LuTa3B6 in Amm2 | DFT (PBE) | calculated energy gap 0.0 eV
Nb5SiB3 in I4/mcm | DFT (PBE) | E_f -0.4 eV per atom